compound; space group; case; functional; remark; result
(110) monoclinic In5Sn6 surface; C2/m, #12; d_slab = 10.8 Å; DFT-PBEsol; -; calculated Eg 0.0 eV
Ca2PtAu; P4/mmm; -; optB88-vdW; doubtful: it includes the strain energy of another functional's geometry; heat of formation -1.0 eV/atom
(11-20) monoclinic RuCo2Ni2Al5 surface; Cm, #8; d_slab = 8.1 Å; DFT-r2SCAN; -; γ_surf 2.1 J/m²
hexagonal SrAuAg; P-6m2, #187; -; DFT (LDA); without LO-TO splitting; highest-frequency Γ mode without LO–TO splitting 154 1/cm
monoclinic RuRh4; C2/m, #12; -; DFT-r2SCAN; -; cell volume per atom 14 Å^3/atom
orthorhombic TiNiCu4Al2; Pmmm, #47; Ge on the Al site (next to 2 Al, 8 Cu and 2 Ti), 25% Ge doping, +1% biaxial strain in the (010) plane ({100} in the parent tetragonal cell); DFT-PBEsol; -; "lattice parameter a 3.491 Å; unit-cell edge length b 5.305 Å; unit-cell edge length c 5.533 Å; doped-site bond distance d_avg, averaged over the 12 nearest neighbours 2.671 Å; relative variation of the volume per atom 0.850 %"
MoP2; Cmc21; Ag substituting for Mo, 12.5% Ag; v2-sregTM; -; density of states within about 0.4 eV of the Fermi energy 0.285 states/eV per atom
trigonal CaIrSn; P31m, #157; neutral Ir vacancy (next to 6 Ca and 3 Sn), 27-atom host supercell; rev-vdW-DF2; -; density of states within about 0.4 eV of the Fermi energy 0.496 states/eV per atom
(110) orthorhombic WAg surface; Cmme, #67; d_slab = 10.3 Å; WC; -; work function φ 4.5 eV
Ag2BiAlS4; Pmn21; Pb substituting for Ag, 1 in 8; DFT-r2SCAN; -; "lattice parameter a 9.075 Å; unit-cell edge length b 6.743 Å; unit-cell edge length c 6.367 Å; doped-site bond distance d_avg, averaged over the 4 nearest neighbours 2.848 Å; relative variation of the volume per atom 1.891 %"
(10-10) hexagonal EuHgPb surface; P6_3mc, #186; d_slab = 17.2 Å; DFT-HSE06; -; "degree of spin polarisation around EF 33.68 %; maximum local spin moment 7.056 Bohr magnetons"
cubic KTlLiRhF6; F-43m, #216; -; QSGW; -; calculated Eg 6.6 eV
ZnGeO3; Pnma; Ga substituting for Ge, 1 in 8; DFT-r2SCAN; -; "lattice parameter a 5.091 Å; unit-cell edge length b 7.350 Å; unit-cell edge length c 4.984 Å; doped-site bond distance d_avg, averaged over the 6 nearest neighbours 1.970 Å; relative variation of the volume per atom 0.678 %"
monoclinic WMo3S2Te6; Pm, #6; neutral Mo vacancy (site 1 of 3), pure-element reservoirs, 24-atom supercell; r²SCAN+D3(BJ); -; formation energy 2.4 eV
RuBiO4; P21/c; (001) surface, 3.7 Å film; DFT (LDA); doubtful: it includes the strain energy of another functional's geometry; γ_surf 0.9 J/m²
Ga4PAs3; P-4m2; N substituting for P, 1 in 4; DFT-r2SCAN; -; substitution energy E_sub 1.4 eV
Ti2Al; -; (010) film, about 9 Å thick; DFT-PBEsol; -; work function φ 4.4 eV
HfW3Pd4Si4; Pm; -; SevenNet-0 (machine-learned potential); -; cell volume per atom 15 Å^3/atom
orthorhombic BeZnTe2; Pmc2_1, #26; neutral Zn-on-Te antisite (site 1 of 2), 32-atom host supercell; DD-RSH-CAM; doubtful: the result may have an error that comes from the set-up or the analysis; maximum local spin moment 0.218 Bohr magnetons
Hf4S3Se3Te2; P1; neutral S vacancy (site 3 of 3), 24-atom cell; r²SCAN+D3(BJ); -; "mean outward NN displacement Δr around the defect 0.041 Å; maximum host-atom displacement 0.077 Å"
TaNi7; P-6m2; neutral Ni vacancy (site 3 of 3), 24-atom cell, Ta-rich; r²SCAN+SOC; doubtful: it includes the strain energy of another functional's geometry; formation energy 1.5 eV
cubic MgHfNi4; F-43m, #216; neutral Hf-on-Mg antisite, pure-element reservoirs, 24-atom supercell; DFT-r2SCAN; -; formation energy -0.4 eV
Ru2CoCuAl4; -; thin film exposing the (110) face, roughly 8 Å in thickness, outermost Al sites occupied by Ag; DFT-PBEsol; -; "density of states within about 0.2 eV of the Fermi energy 0.870 states/eV per atom; degree of spin polarisation around EF -23.58 %; maximum local spin moment 1.349 Bohr magnetons"
Pt5Ag7; Pm; neutral Pt-on-Ag antisite (site 3 of 7), 36-atom cell; DFT-PBEsol; -; density of states within about 0.4 eV of the Fermi energy 0.544 states/eV per atom